| formula | case | functional | remark | vacuum level step across the film (positive-polarization side minus negative-polarization side) [eV] |
|---|---|---|---|---|
| a free-standing (101) film of 8 cation layers cut from polar orthorhombic (Pca21) HfO2 | polar axis c, at -1.5% biaxial strain, with 1 × (OH⁻ added on the positive face and H⁺ added on the negative face) per 35 Å² cell | HSE06 on r2SCAN+rVV10 geometries | not checked against measurements; sensitive to the arrangement of H | 0.20 |
| a free-standing (001) film of 6 cation layers cut from polar orthorhombic (Pca21) ZrO2 | polar axis c, with 1 × (F⁻ added on the positive face and H⁺ added on the negative face) per 27 Å² cell | r2SCAN+rVV10 | not checked against measurements; sensitive to the arrangement of H | -0.24 |